{"formula": "bare Mo(110)", "case": "band of the twist of CH2 bonded to C and two Mo (mixed with the twist of CH2 bonded to C and three Mo; rock of CH2 bonded to C and two Mo; one mode per cell) at the reacting site after the step Et* → CH2=CH2* + H* (earlier: Et is adsorbed alone), 1.1 nm² cell", "xc": "r²SCAN+rVV10", "remark": "such values missed their lab check in r2SCAN+rVV10; the product may have lower forms", "harmonic vibrational wavenumber ν̃ [cm⁻¹]": 1128}